Within PET-MAD-S 1.6 (machine-learned potential), Ca2MgZnN in P4/mmm (remark: doubtful: the cell and its end members may not have kept one structure) is found to have an E_mix (ref. Ca3ZnN and Mg3ZnN, both Pm-3m) of -26.46 meV per atom.